First-principles data

Cu2ZnSiSe2S2 (C2) by strained cells' stresses (r2SCAN) => longitudinal modulus, as AMSET was given it 126 GPa